Computed values

With r²SCAN+rVV10, we obtain for a neutral Sb atom on Si's site in hydrogen-covered Si(001) (2×1 reconstruction, lateral strain −1.5%) (2.29 nm² cell) (remark: a state is metallic, and so sensitive to the k-mesh) a Hirshfeld charge of the Sb atom (in the ninth atomic layer) of 0.15 e. With rev-vdW-DF2, we obtain for the reaction 2 AlH3(N(CH3)3)(g) + MoO2F2(g) → Mo(s) + 2 AlF(g) + 4/3 N(CH3)3(g) + 2 CO(g) + 6 H2(g) + 1/3 N2(g) (remark: this method missed its lab check, putting depositions too far uphill) an E_elec(products) − E_elec(reactants) of 4.89 eV, a reaction free energy at 200 °C with each gas at 1 bar of -1.51 eV, a reaction free energy at 300 °C with each gas at 1 bar of -2.65 eV and a reaction free energy at 400 °C with each gas at 1 bar of -3.80 eV. Calculations on H2S on unpassivated, bare Rh(111) (coverage 1.01 per nm², reacted: split into S (on Rh) and 2 × H (on Rh), 2 S-H bonds opened) with r²SCAN+rVV10 (remark: this method missed its lab check; other products may be lower) yield a reactive chemisorption energy, gas-phase reference (negative = exothermic) of -3.65 eV. Calculations on the (112) APB in cubic AlRu [Pm-3m, #221] (with a shift of 1/2[11-1], after sliding sideways from the ideal structure) with PBEsol on r²SCAN geometries (remark: the same calculation in r2SCAN missed its lab check) yield a fault energy per unit area of 925 mJ/m². With HSE06, we obtain for W(i) in polar orthorhombic HfO2 [Pca21, #29] a distance between W and its nearest neighbor O in the 0 charge state of 2.08 angstrom. Calculations on the H(i)-Va(W) associate in 2H-Se2W (2H polytype, at the measured lattice, charge -1, C2v symmetry, atom: the defect's H, with 2 W as neighbours) with r²SCAN (remark: the ground state's spin is unsure; may depend on the cell's size and k-points) yield a highest local vibrational mode (LVM) frequency with only this atom allowed to move of 1281 cm⁻¹, an Einstein wavenumber along the intermediate principal axis (all other atoms fixed) of 1254 cm⁻¹ and a lowest vibrational wavenumber from the single-atom partial Hessian (all other atoms frozen) of 796 cm⁻¹. With LDA on r²SCAN+rVV10 geometries, we obtain for a Pca2_1 Hf0.5Zr0.5O2 (111) slab in vacuum (2 cation layers) (polar axis c, Hf and Zr in alternate planes, bare) (remark: not checked against measurements; includes the effect of the field from its faces' net charge) a surface excess energy per unit area relative to the parent crystal, averaged over both sides of 1.474 J m⁻² and a relative energy ΔE referenced to monoclinic P21/c bulk of 1087.5 meV per cation. With r²SCAN+rVV10, we obtain for a near-interface N dangling bond back-bonded to two Si for Si3N4 on Si(001) (0.1 Å into the Si from interface 2, total charge 0, reaction: N• + H2 → N-H + H) (remark: one path at one site in one model; the released atom ends up bonded, not free; not checked against measurements) a forward activation energy of 0.03 eV. With transition-state theory on r²SCAN+rVV10, we obtain for the reaction O-H* + SiMe3(NMe2) → O-SiMe3* + HNMe2 (SiMe3(NMe2) = (dimethylamino)trimethylsilane) on w-CoO(0001) with a bridging OH density of 5.7 × 10¹⁴ cm⁻² (Co native oxide model) (1.40 nm² cell, gas at 10 Pa) (remark: this method missed its lab check on sticking probabilities; a lower path may exist; the saddle may be that of another motion; with estimated vibrations) a log10 of the net rate per site in s⁻¹ at 150 °C, for this reaction in the absence of competing ones of -4.2, a log10 of the net rate per site in s⁻¹ at 250 °C, for this reaction in the absence of competing ones of -3.8, a log10 of the net rate per site in s⁻¹ at 350 °C, for this reaction in the absence of competing ones of -3.6 and a log10 of the net rate per site in s⁻¹ at 450 °C, for this reaction in the absence of competing ones of -3.4. With r²SCAN+rVV10, we obtain for wurtzite GaN co-doped with Li (12.5% of cation sites) and Ti (25% of cation sites) (stress-free, one quasi-random Ga30Ti12Li6N48 cell) a cell volume divided by the number of cation sites of 23.01 Å3, a c/a lattice parameter ratio of 1.576 and an internal parameter u averaged over the cell of 0.3864. Calculations on gaseous ZnCl2(py) (name: dichloro(pyridine)zinc) with ωB97X-D3(BJ) yield a zero-point energy correction of 2.569 eV. With PBEsol, we obtain for pseudomorphic Au/Pt(100) (remark: the same calculation in r2SCAN+rVV10 missed its lab check on wetting) a differential formation energy per atom of monolayer 1, unstrained bulk metal reference (wetting if negative) of -0.42 eV, a formation energy per atom of monolayer 2 relative to the unstrained bulk metal of -0.03 eV, a formation energy per atom of monolayer 3 relative to the unstrained bulk metal of 0.00 eV, a Δγ for the first monolayer, bulk-metal reference of -0.89 J m⁻², an E_b per atom at 1 ML vs. free atoms (positive = bound) of 4.16 eV and an energy per atom to bury the first monolayer beneath the top substrate layer of 0.64 eV. With ωB97X-D3(BJ), we obtain for gaseous Ga(OiPr)2⁺ (singlet, cation of: diisopropoxogallium) a zero-point energy correction of 5.367 eV. Calculations on the reaction O(surface) + 2 HF(g) → 2 F(surface) + H2O(g) on reconstructed, initially clean β-Ga2O3(010) slab with 2 F substituted for each of 10.2 O atoms per nm² (1.37 nm² cell) with (RPA+rSE)@PBEsol//r²SCAN+rVV10 (remark: not checked against measurements; a rebuilt layer, which a real surface needn't reach) yield a mean reaction energy between zero coverage and this coverage of -1.63 eV. With PBEsol ΔSCF on r²SCAN geometries, we obtain for P(Si) in zinc blende Si0.5Ge0.5 [F-43m, #216] (an ordered alloy, charge +1, atom: Si with 4 Ge at 2.40 to 2.41 Å, 3.9 Å from the defect) (remark: such values missed their lab check; metastable, as the same atoms form a lower defect; one k-point can split like atoms by about 0.3 eV; the frozen core may make Si's shifts 10 to 20% too large) a change in silicon 2p binding energy from its perfect-crystal value of 0.27 eV. With ωB97X-D3(BJ), we obtain for the gas-phase IrF6···Zn(C2H5)2 adduct formed prior to ligand exchange to Ir(C2H5)F5 and Zn(C2H5)F (quartet) a S − S(separated reactants) at 298 K and 1 bar of -133.4 J/(mol K), a r_F–Zn (extra reactant–reactant bond) of 2.08 angstrom, a Mayer bond order of the extra fluorine–zinc bond connecting the two reactant fragments of 0.28, a net charge of the first reactant fragment from Hirshfeld population analysis of -0.46 e and a fragment spin population of reactant 1 of 2.01. With r²SCAN+rVV10 on rev-vdW-DF2 geometries, we obtain for an ordered monolayer of the amine C4H11N (R-NH2 → RNH2*, R = butyl) on pristine (0001) face of the α polymorph of Al2O3 (remark: this kind of calculation missed its lab check) an optimal packing density among 2.56, 3.41 and 5.11 (lowest energy per molecule) of 2.56 molecules/nm². With r²SCAN, we obtain for an O atom (bonded to 1 In, 1 Ga and 2 Zn; 3.41 Å from the defect) at an O vacancy holding one H (charge +1; as H on metal; the missing O was bonded to 2 In and 2 Zn; nearest metals Zn at 2.0 Å, In at 2.2 Å, Zn at 2.2 Å, In at 2.3 Å and Ga at 3.7 Å) in amorphous In-Ga-Zn oxide (In:Ga:Zn = 5:1:6) (remark: such values missed their lab check; a learned potential made the glass) an electric quadrupole coupling constant C_Q of the O-17 nucleus of 0.95 MHz and an EFG tensor asymmetry of 0.74. Calculations on a single Ir adatom at an A step (with a square microfacet), with Si in every second site of its edge, of Ir(111) with transition-state theory on r²SCAN+rVV10 (remark: this method missed its lab check on barriers; the added element's arrangement is assumed) yield a rate constant k(25 °C) per path for hops along the step's lower edge of 2e-10 s⁻¹, a rate constant k(100 °C) per path for hops along the step's lower edge of 5.7e-06 s⁻¹, a rate constant k(250 °C) per path for hops along the step's lower edge of 0.70 s⁻¹ and a rate constant k(400 °C) per path for hops along the step's lower edge of 460 s⁻¹. Calculations on missing O atom with F added, near the boundary of amorphous Al2O3 on amorphous In3GaZn2O8 (0.6 Å into the amorphous In3GaZn2O8 from interface 2) with r²SCAN (remark: one site in one model; not checked against measurements) yield an E_b(F) at constant q = +1 (vs. free F atom, E_b > 0 means bound) of 6.90 eV. Calculations on the reaction C2H5* → H* + C2H4(g) (β-hydride elimination; the group's β H atom goes to a surface Si atom that is two bonds from its site) at the two atoms of one dimer (Si-C2H5 and Si-H) on otherwise clean Si(001)-(2×1) surface (2.36 nm² cell) with rev-vdW-DF2//r²SCAN+rVV10 (remark: not checked against measurements; a state with two lone dangling bonds may have a lower, spin-polarized form) yield a barrier height of 1.74 eV, a reverse barrier from the adsorbed products of 0.46 eV and an E_a,overall incl. desorption (largest energy increase from any state to a later one) of 1.96 eV. With transition-state theory with Eckart tunneling on PW6B95-D3(BJ)//ωB97X-D3(BJ), we obtain for the gas-phase formation of RhF5I and HF from RhF6 and HI by protonolysis (remark: the same calculation in ωB97M-V missed its lab check on rates; in ωB97M-V at 300 °C it's limited by collisions, so only an upper bound; needs a change of spin, so may be far slower; overstated, as the saddle lies below the reactants; a path in another spin may be far faster) a log10 of the second-order rate constant (cm^3 molecule^-1 s^-1) for the S = 3/2 pathway at 100 °C in the infinite-pressure limit of -9.6, a log10 of the second-order rate constant (cm^3 molecule^-1 s^-1) for the S = 3/2 pathway at 200 °C in the infinite-pressure limit of -9.6, a log10 of the second-order rate constant (cm^3 molecule^-1 s^-1) for the S = 3/2 pathway at 300 °C in the infinite-pressure limit of -9.5 and a log10 of the second-order rate constant (cm^3 molecule^-1 s^-1) for the S = 3/2 pathway at 400 °C in the infinite-pressure limit of -9.5. With r²SCAN+rVV10, we obtain for a single Y atom on freestanding graphene with a four-atom vacancy (one C atom and its three neighbours missing) (where it lands, in a periodic sheet of 68 atoms) a Φ (atom side) of 3.80 eV. With HSE06 on r²SCAN geometries, we obtain for an O atom (bonded to 3 In and 1 Ga at 1.99 to 2.28 Å) in a-In–Ga–Zn–O with cation ratio In:Ga:Zn = 3:1:1 (defect-free, quenched sample 2) (remark: such values missed their lab check; a learned potential made the glass) an electric quadrupole coupling constant C_Q of the O-17 nucleus of 2.14 MHz.